DFT results

* Pt3SO5 in R3: RPA@r²SCAN energy of formation -0.44 eV per atom
* ordered Cd0.2Hg0.4Zn0.4Se in R3m: HISS+SOC calculated band gap 1.08 eV
* Na2YInI6 in R3: SCAN+rVV10 energy of formation -1.50 eV per atom
* Co2 Cu1 Ta3 in P-3m1: PET-OMat-S (machine-learned potential) shear modulus (Hill average) 35.25 GPa, Young's modulus (Hill average) 99.53 GPa, elastic constant C11 272.6 GPa, elastic constant C12 161.8 GPa, elastic constant C13 131.1 GPa, elastic constant C33 299.5 GPa
* Al1 F6 Li1 Rb2 in P-3m1: DD-r²SCANH+SOC calculated smallest direct gap 13.25 eV
* Al4 Rh3 Ru1 in Pmmm: DFT-PBEsol volume 13.1 Å³ per atom
* Re3 Sn1 in Pm-3n: PET-OMAD-S (machine-learned potential) (remark: without LO-TO splitting) top optical phonon 218 cm⁻¹
* Pt5 Ta1 in Cmmm, under an applied pressure of 8 GPa: DFT-HSE06 lowest optical phonon at the zone centre (negative if imaginary) 103.1 cm⁻¹